the mean of r2SCAN and BEEF-vdW predicts that oxygen on the (0001) face of zirconium (remark: may be unconverged) has a ΔWF at 1/4 ML coverage of -0.17 eV.
r2SCAN predicts that O* on the Re monolayer of Re/Ir/Cu(111) with +3.8% applied strain (remark: may be unconverged) has a ΔWF at 1/4 ML coverage of 0.05 eV.